DFT results

An iron-on-silicon substitution (FeSi) in 3C-silicon carbide (neutral charge state, defect density 1×10²⁰ cm⁻³) was studied in HSE06 (partly with r²SCAN force constants) + T-matrix and Boltzmann transport (remark: the same calculation in r2SCAN missed its lab check; may not be converged in the phonon mesh; from a small supercell, whose images affect the defect strongly), where its lattice thermal conductivity at 200 K equals 474 W/(m K), its lattice thermal conductivity at 400 K equals 229 W/(m K) and its lattice thermal conductivity at 600 K equals 157 W/(m K).